DFT results

| formula | case | functional | remark | result |
|---|---|---|---|---|
| amorphous In-Ga-Zn oxide (In:Ga:Zn = 1:3:6) | O atom (bonded to 1 In, 1 Ga and 2 Zn; 2.72 Å from the defect) at interstitial H (charge +1; as a hydroxyl; nearest metals Zn at 2.4 Å, Ga at 2.4 Å, Ga at 2.5 Å, Ga at 2.5 Å and Zn at 2.6 Å) | HSE06 on r2SCAN geometries | such values missed their lab check; a learned potential made the glass; includes a lasting rearrangement of the glass | quadrupole coupling C_Q of ¹⁷O 2.33 MHz |
| amorphous InGaZnO4 of low density (5.53 g/cm³) | O atom (bonded to 2 Ga and 1 Zn; 3.16 Å from the defect) at an O vacancy holding two H (charge +2; as one H on metal and a hydroxyl; the missing O was bonded to 2 In and 2 Zn; nearest metals In at 1.9 Å, In at 2.1 Å, Zn at 2.4 Å, Zn at 3.1 Å and Ga at 3.6 Å) | r²SCAN | such values missed their lab check; a learned potential made the glass | quadrupole coupling C_Q of ¹⁷O 5.03 MHz; field-gradient asymmetry η 0.58 |
| amorphous In-Ga-O with In:Ga = 2:1 | O atom (bonded to 2 In and 1 Ga; 3.96 Å from the defect) at interstitial H (charge -1; as a hydroxyl; nearest metals In at 2.5 Å, Ga at 2.5 Å, In at 2.6 Å, In at 2.6 Å and In at 2.9 Å) | LAK on r2SCAN geometries | such values missed their lab check; a learned potential made the glass; it may ionize in a larger cell; metals trap two of the electrons, and in HSE06 such forms are almost never as stable as charge +1; includes a lasting rearrangement of the glass | quadrupole coupling C_Q of ¹⁷O 4.27 MHz |
| amorphous In-Ga-Zn oxide (In:Ga:Zn = 1:1:4) | O atom (bonded to 1 In, 1 Ga and 1 Zn; to 2 In, 1 Ga and 1 Zn without the defect; 2.28 Å from the defect) at an O vacancy (charge +2; the missing O was bonded to 1 In, 1 Ga and 2 Zn; nearest metals Zn at 1.7 Å, Zn at 2.1 Å, Ga at 2.3 Å, In at 2.7 Å and Zn at 3.1 Å) | LAK on r2SCAN geometries | such values missed their lab check; a learned potential made the glass; the sign means little, as η is near 1 | quadrupole coupling C_Q of ¹⁷O -3.39 MHz |
| In-Ga-Zn oxide (amorphous, 4:1:1 metal atomic ratio) | O atom (bonded to 4 In; 2.65 Å from the defect) at an O vacancy holding two H (charge +2; as one H on metal and a hydroxyl; the missing O was bonded to 3 In and 1 Ga; nearest metals In at 2.2 Å, In at 2.2 Å, In at 2.3 Å, Ga at 2.4 Å and In at 3.1 Å) | LAK on r2SCAN geometries | such values missed their lab check; a learned potential made the glass | quadrupole coupling C_Q of ¹⁷O 2.77 MHz |
| amorphous In-Ga-Zn oxide (In:Ga:Zn = 2:2:1) | O atom (bonded to 2 In, 1 Ga and 1 Zn; 3.96 Å from the defect) at interstitial H (charge +1; as a hydroxyl; nearest metals Ga at 2.3 Å, Zn at 2.6 Å, Ga at 2.9 Å, In at 3.1 Å and Ga at 3.2 Å) | LAK on r2SCAN geometries | such values missed their lab check; a learned potential made the glass; includes a lasting rearrangement of the glass | quadrupole coupling C_Q of ¹⁷O 2.30 MHz |
| amorphous Ga-Zn oxide (Ga:Zn = 1:1) | O atom (bonded to 1 Ga and 2 Zn at 1.80 to 2.03 Å), defect-free, quenched sample 2 | HSE06 on r2SCAN geometries | such values missed their lab check; a learned potential made the glass | quadrupole coupling C_Q of ¹⁷O 5.21 MHz |
| In-Ga-Zn oxide (amorphous, 5:1:3 metal atomic ratio) | O atom (bonded to 2 In, 1 Ga and 1 Zn; 2.76 Å from the defect) at an O vacancy holding two H (charge 0; as two H on metals; the missing O was bonded to 3 In and 1 Ga; nearest metals Ga at 1.9 Å, In at 2.3 Å, In at 2.3 Å, In at 2.4 Å and In at 3.5 Å) | HSE06 on r2SCAN geometries | such values missed their lab check; a learned potential made the glass | quadrupole coupling C_Q of ¹⁷O 2.11 MHz |
| In-Ga-Zn oxide (amorphous, 4:2:3 metal atomic ratio) | O atom (neighbours Ga at 1.93 Å (which has 5 O), Zn at 2.01 Å (4 O), In at 2.17 Å (6 O), In at 2.28 Å (5 O); 2.52 Å from the defect) at an O vacancy holding two H (charge 0; as two H on metals; the missing O was bonded to 3 In and 1 Zn; nearest metals Zn at 2.1 Å, In at 2.2 Å, In at 2.3 Å, In at 2.5 Å and Zn at 3.1 Å) | HSE06 on r2SCAN geometries | such values missed their lab check; a learned potential made the glass; the sign means little, as η is near 1 | quadrupole coupling C_Q of ¹⁷O 2.24 MHz; field-gradient asymmetry η 0.79 |
| amorphous In-Zn-O with In:Zn = 5:1 | O atom (neighbours Zn at 1.98 Å (which has 4 O), In at 2.09 Å (5 O), In at 2.30 Å (6 O), In at 2.31 Å (5 O); 2.71 Å from the defect) at interstitial H (charge -1; as H on metal; nearest metals In at 1.8 Å, In at 2.6 Å, In at 2.7 Å, In at 3.0 Å and In at 3.1 Å) | HSE06 on r2SCAN geometries | such values missed their lab check; a learned potential made the glass; usually not the lowest form at this charge | quadrupole coupling C_Q of ¹⁷O 3.44 MHz; field-gradient asymmetry η 0.26 |
| In-Ga-Zn oxide (amorphous, 1:3:2 metal atomic ratio) | O atom (bonded to 1 In, 1 Ga and 1 Zn; 3.77 Å from the defect) at an O vacancy (charge 0; the missing O was bonded to 2 In, 1 Ga and 1 Zn; nearest metals In at 1.8 Å, In at 1.9 Å, Ga at 2.2 Å, Zn at 2.5 Å and Ga at 3.6 Å) | HSE06 on r2SCAN geometries | such values missed their lab check; a learned potential made the glass | quadrupole coupling C_Q of ¹⁷O 5.58 MHz |
| In-Ga-Zn oxide (amorphous, 3:1:2 metal atomic ratio) | O atom (bonded to 2 In, 1 Ga and 1 Zn; 3.30 Å from the defect) at an O vacancy (charge +2; the missing O was bonded to 1 In, 2 Ga and 1 Zn; nearest metals Zn at 2.0 Å, In at 2.1 Å, Ga at 2.2 Å, Ga at 2.3 Å and In at 3.7 Å) | HSE06 on r2SCAN geometries | such values missed their lab check; a learned potential made the glass; includes a lasting rearrangement of the glass | quadrupole coupling C_Q of ¹⁷O -1.84 MHz |
| amorphous In-Zn-O with In:Zn = 1:1 | O atom (bonded to 4 In; 2.85 Å from the defect) at interstitial H (charge +1; as a hydroxyl; nearest metals In at 2.3 Å, Zn at 2.5 Å, In at 2.6 Å, In at 2.6 Å and In at 2.9 Å) | r²SCAN | such values missed their lab check; a learned potential made the glass | quadrupole coupling C_Q of ¹⁷O -1.57 MHz; field-gradient asymmetry η 0.82 |
| amorphous Ga-Zn-O with Ga:Zn = 5:1 | O atom (bonded to 3 Ga at 1.83 to 2.00 Å), pristine structure from quench run 1 | LAK on r2SCAN geometries | such values missed their lab check; a learned potential made the glass | quadrupole coupling C_Q of ¹⁷O 3.57 MHz |
| amorphous In-Ga-Zn oxide (In:Ga:Zn = 2:1:3) | O atom (bonded to 1 In, 1 Ga and 1 Zn; 3.99 Å from the defect) at an O vacancy holding two H (charge 0; as two H on metals; the missing O was bonded to 1 In and 2 Zn; nearest metals Zn at 2.2 Å, In at 2.2 Å, Zn at 2.4 Å, In at 2.9 Å and Zn at 3.2 Å) | LAK on r2SCAN geometries | such values missed their lab check; a learned potential made the glass | quadrupole coupling C_Q of ¹⁷O -2.41 MHz |
| In-Ga-Zn oxide (amorphous, 1:2:1 metal atomic ratio) | O atom (bonded to 1 In and 2 Ga; 3.07 Å from the defect) at an O vacancy holding two H (charge +2; as one H on metal and a hydroxyl; the missing O was bonded to 1 In, 2 Ga and 1 Zn; nearest metals Zn at 1.8 Å, In at 2.0 Å, Ga at 2.4 Å, Ga at 2.8 Å and Ga at 3.2 Å) | r²SCAN | such values missed their lab check; a learned potential made the glass; includes a lasting rearrangement of the glass | quadrupole coupling C_Q of ¹⁷O 5.75 MHz; field-gradient asymmetry η 0.30 |
| In-Ga-Zn oxide (amorphous, 1:4:1 metal atomic ratio) | O atom (bonded to 3 Ga at 1.81 to 1.98 Å), pristine structure from quench run 1 | HSE06 on r2SCAN geometries | such values missed their lab check; a learned potential made the glass; the sign means little, as η is near 1 | quadrupole coupling C_Q of ¹⁷O 4.29 MHz |
| amorphous Ga2O3 | O atom (bonded to 3 Ga at 1.85 to 1.87 Å), defect-free, quenched sample 4 | HSE06 on r2SCAN geometries | such values missed their lab check; a learned potential made the glass | quadrupole coupling C_Q of ¹⁷O 6.36 MHz |
| In-Ga-Zn oxide (amorphous, 1:1:2 metal atomic ratio) | O atom (neighbours Zn at 1.83 Å (which has 3 O), Zn at 1.92 Å (4 O), In at 2.10 Å (4 O); 3.96 Å from the defect) at an O vacancy holding one H (charge -1; as H on metal; the missing O was bonded to 3 In and 1 Zn; nearest metals Zn at 1.9 Å, In at 2.2 Å, In at 2.6 Å, In at 3.1 Å and Zn at 3.7 Å) | LAK on r2SCAN geometries | such values missed their lab check; a learned potential made the glass; metals trap two of the electrons, and in HSE06 such forms are almost never as stable as charge +1; includes a lasting rearrangement of the glass | quadrupole coupling C_Q of ¹⁷O 3.77 MHz; field-gradient asymmetry η 0.28 |
| In-Ga-Zn oxide (amorphous, 2:1:2 metal atomic ratio) | O atom (bonded to 2 In and 1 Ga at 1.84 to 2.20 Å), pristine structure from quench run 3 | r2SCAN with semicore states | such values missed their lab check; a learned potential made the glass | quadrupole coupling C_Q of ¹⁷O 5.74 MHz |
| amorphous In-Ga-O with In:Ga = 1:1 | O atom (bonded to 3 In and 1 Ga; 2.70 Å from the defect) at interstitial H (charge +1; as a hydroxyl; nearest metals Ga at 2.4 Å, In at 2.6 Å, Ga at 2.9 Å, In at 3.0 Å and In at 3.2 Å) | HSE06 on r2SCAN geometries | such values missed their lab check; a learned potential made the glass | quadrupole coupling C_Q of ¹⁷O -3.22 MHz |
| amorphous In2O3 | O atom (bonded to 4 In; 3.48 Å from the defect) at interstitial H (charge -1; as a hydroxyl; nearest metals In at 2.9 Å, In at 2.9 Å, In at 2.9 Å, In at 3.0 Å and In at 3.0 Å) | r²SCAN | such values missed their lab check; a learned potential made the glass; it may ionize in a larger cell; metals trap two of the electrons, and in HSE06 such forms are almost never as stable as charge +1; includes a lasting rearrangement of the glass | quadrupole coupling C_Q of ¹⁷O -1.93 MHz; field-gradient asymmetry η 0.76 |
| amorphous In-Ga oxide (In:Ga = 1:2) | O atom (bonded to 1 In and 3 Ga at 1.87 to 2.53 Å), defect-free, quenched sample 1 | LAK on r2SCAN geometries | such values missed their lab check; a learned potential made the glass | quadrupole coupling C_Q of ¹⁷O 3.82 MHz |
| In-Ga-Zn oxide (amorphous, 10:1:1 metal atomic ratio) | O atom (bonded to 3 In and 1 Zn at 1.95 to 2.43 Å), pristine structure from quench run 3 | r2SCAN with semicore states | such values missed their lab check; a learned potential made the glass | quadrupole coupling C_Q of ¹⁷O 3.13 MHz |
| In-Ga-Zn oxide (amorphous, 3:1:1 metal atomic ratio) | O atom (bonded to 1 In, 1 Ga and 1 Zn; 2.96 Å from the defect) at interstitial H (charge -1; as a hydroxyl; nearest metals Zn at 2.5 Å, Ga at 2.5 Å, Zn at 2.5 Å, In at 2.6 Å and In at 2.8 Å) | r²SCAN | such values missed their lab check; a learned potential made the glass; it may ionize in a larger cell; metals trap two of the electrons, and in HSE06 such forms are almost never as stable as charge +1; includes a lasting rearrangement of the glass | quadrupole coupling C_Q of ¹⁷O 4.64 MHz; field-gradient asymmetry η 0.25 |
| amorphous In-Ga-O with In:Ga = 1:5 | O atom (neighbours Ga at 1.84 Å (which has 5 O), Ga at 1.86 Å (4 O), Ga at 2.06 Å (5 O); 2.51 Å from the defect) at interstitial H (charge -1; as H on metal; nearest metals Ga at 1.6 Å, Ga at 2.6 Å, Ga at 3.1 Å, Ga at 3.2 Å and Ga at 3.3 Å) | HSE06 on r2SCAN geometries | such values missed their lab check; a learned potential made the glass; usually not the lowest form at this charge | quadrupole coupling C_Q of ¹⁷O 6.76 MHz; field-gradient asymmetry η 0.60 |
| amorphous Ga-Zn-O with Ga:Zn = 1:2 | O atom (bonded to 1 Ga and 3 Zn; 3.19 Å from the defect) at interstitial H (charge +1; as a hydroxyl; nearest metals Zn at 2.5 Å, Zn at 2.7 Å, Zn at 2.8 Å, Ga at 2.8 Å and Ga at 3.1 Å) | HSE06 on r2SCAN geometries | such values missed their lab check; a learned potential made the glass; includes a lasting rearrangement of the glass; the sign means little, as η is near 1 | quadrupole coupling C_Q of ¹⁷O -2.35 MHz |
| amorphous In-Zn oxide (In:Zn = 1:3) | O atom (bonded to 2 In and 2 Zn; 2.90 Å from the defect) at an O vacancy holding one H (charge -1; as H on metal; the missing O was bonded to 1 In and 3 Zn; nearest metals Zn at 1.9 Å, Zn at 2.0 Å, Zn at 2.1 Å, In at 2.1 Å and Zn at 3.0 Å) | HSE06 on r2SCAN geometries | such values missed their lab check; a learned potential made the glass; it may ionize in a larger cell; metals trap two of the electrons, and in HSE06 such forms are almost never as stable as charge +1 | quadrupole coupling C_Q of ¹⁷O -2.82 MHz |
| amorphous Ga-Zn oxide (Ga:Zn = 1:5) | O atom (bonded to 4 Zn; 3.63 Å from the defect) at interstitial H (charge +1; as a hydroxyl; nearest metals Zn at 2.6 Å, Zn at 2.7 Å, Zn at 2.8 Å, Zn at 3.0 Å and Zn at 3.0 Å) | LAK on r2SCAN geometries | such values missed their lab check; a learned potential made the glass; includes a lasting rearrangement of the glass | quadrupole coupling C_Q of ¹⁷O -2.25 MHz |